HSE06@PBE gives the (11-20) surface of GaAlN2 (space group P3m1) (9.4 Å film) a valence band maximum below the vacuum level of 6.72 eV.

SevenNet-l3i5 (machine-learned potential) predicts that the C_N defect (site 2 of 3) in HfTi4N5 (space group R-3m) (on 1 of 20 sublattice sites) has a substitution energy E_sub of 1.45 eV.

DFT (LDA) predicts that the neutral Li_i defect in WMoS2Te2 (space group P3m1) (24-atom supercell, referenced to the pure elements) (remark: doubtful: it includes the strain energy of another functional's geometry) has a formation enthalpy of -1.38 eV.

DFT-PBEsol gives Sc3In2N5 (space group Immm) (remark: without LO-TO splitting) a highest-frequency Γ mode without LO–TO splitting of 602 cm^-1.